Computed values

We ran HSE06 hybrid DFT on ordered NbS2I0.5Br1.5 in Cm and found that its calculated energy gap is 1.55 eV.
We ran DFT (PBEsol) on intermetallic ScPd5Be2 in I4/mmm and found that its formation energy is -0.76 eV/atom.
When calcium palladium copper germanide (CaPdCuGe2) in I-4m2 is calculated with DFT (PBEsol), the total magnetic moment per atom is 0.00 Bohr magnetons per atom.
When LiAgZnS2 in P2/m is calculated with r2SCAN+rVV10 (remark: without LO-TO splitting), the highest-frequency Γ mode without LO–TO splitting is 415 cm⁻¹.